Computed values

| Formula | Symmetry | Functional | Result |
|---|---|---|---|
| trigonal PrLi₃As₂ | P-3m1 | r²SCAN | arsenic electric field gradient (V_zz) 0.80 ×10²¹ V/m²; EFG asymmetry parameter η at the As site 0.00; magnitude of e²qQ/h at the As site 6.04 MHz; highest NQR transition frequency for As 3.02 MHz |
| CsRb4NaBi2 | P-6m2 | r²SCAN+rVV10 | cesium electric field gradient (V_zz) 16.4 ×10²¹ V/m²; EFG asymmetry parameter η at the Cs site 0.00; magnitude of e²qQ/h at the Cs site 1.36 MHz; highest NQR transition frequency for Cs 0.291 MHz; sodium electric field gradient (V_zz) 1.18 ×10²¹ V/m²; EFG asymmetry parameter η at the Na site 0.00 |
| LaNi6Ge4 | P-6m2 | r²SCAN | lanthanum electric field gradient (V_zz) -3.67 ×10²¹ V/m²; EFG asymmetry parameter η at the La site 0.00; magnitude of e²qQ/h at the La site 18.3 MHz; highest NQR transition frequency for La 3.91 MHz |
| SrCaSnN | Cmcm | r²SCAN | strontium electric field gradient (V_zz) 8.66 ×10²¹ V/m²; EFG asymmetry parameter η at the Sr site 0.32; magnitude of e²qQ/h at the Sr site 63.9 MHz; highest NQR transition frequency for Sr 10.6 MHz; calcium electric field gradient (V_zz) -4.83 ×10²¹ V/m²; EFG asymmetry parameter η at the Ca site 0.37 |
| rhombohedral IrBa₃TlO₆ | R-3c | r²SCAN | thallium electric field gradient (V_zz) -21.0 ×10²¹ V/m²; EFG asymmetry parameter η at the Tl site 0.00; barium electric field gradient (V_zz) 10.1 ×10²¹ V/m²; EFG asymmetry parameter η at the Ba site 0.73; magnitude of e²qQ/h at the Ba site 57.6 MHz; highest NQR transition frequency for Ba 31.3 MHz |
| orthorhombic RuFeMg₂Ge₂ | Ibam | r²SCAN | ruthenium electric field gradient (V_zz) 5.36 ×10²¹ V/m²; EFG asymmetry parameter η at the Ru site 0.90; magnitude of e²qQ/h at the Ru site 59.6 MHz; highest NQR transition frequency for Ru 16.0 MHz; germanium electric field gradient (V_zz) -3.25 ×10²¹ V/m²; EFG asymmetry parameter η at the Ge site 0.76 |
| LaYRhGa | Amm2 | r²SCAN | rhodium electric field gradient (V_zz) -16.0 ×10²¹ V/m²; EFG asymmetry parameter η at the Rh site 0.84; gallium electric field gradient (V_zz) -1.48 ×10²¹ V/m²; EFG asymmetry parameter η at the Ga site 0.77; magnitude of e²qQ/h at the Ga site 6.13 MHz; highest NQR transition frequency for Ga 3.36 MHz |
| orthorhombic GaYLaGe | Amm2 | r²SCAN | lanthanum electric field gradient (V_zz) -2.74 ×10²¹ V/m²; EFG asymmetry parameter η at the La site 0.76; magnitude of e²qQ/h at the La site 13.6 MHz; highest NQR transition frequency for La 2.74 MHz; yttrium electric field gradient (V_zz) 1.04 ×10²¹ V/m²; EFG asymmetry parameter η at the Y site 0.17 |